Calculated properties

At the SevenNet-l3i5+D3(BJ) (machine-learned potential) level, CsRbLi4Sb2 [Pmm2] (remark: doubtful: it relaxed to a cell whose proportions differ from the given one's by over 8%) shows an E_form of -0.55 eV atom⁻¹.
According to r2SCAN+D3(BJ), Zr3PtS4Se2Te2 [P1] (remark: without LO-TO splitting) has a highest Γ-point phonon frequency of 325 1/cm.
According to r2SCAN+D3(BJ), Cs2CaBrClI2 [Immm] has an E_form of -2.30 eV atom⁻¹.
At the DFT-HSE06 level, RbCdIrI2Br2Cl2 [P1] shows a mean bond length at the I site for 2-fold coordination of 2.807 Å.
According to rev-vdW-DF2, 3R-MoS2 [R3m] (external pressure of 4 GPa) has an a-axis lattice constant of 3.141 Å, a cell parameter along the c axis of 17.54 Å, a mass density of 5.320 g/cm3, an avg. NN distance r_NN of 2.397 Å, a minimum first-shell distance around Mo of 2.396 Å and a maximum distance from Mo to its first-shell neighbors of 2.398 Å. When MoS2 (3R, R3m) at ambient pressure is measured, a = 3.17, c = 18.38 Å and the density is 5.0098 g/cm³ (single crystal).
According to r2SCAN+SOC, TaPt2 [I4/mmm] has an E_form of -0.79 eV atom⁻¹.
According to DFT-PBEsol, MgCd2Hg2Te5 [R3m] (-1% isotropic strain within the (0001) plane) has a lowest zone-centre optic mode frequency (negative when imaginary) of 16.30 1/cm.
At the SCAN level, BeSe [P42/mnm] shows a mean atomic volume of 18.0 Å^3/atom.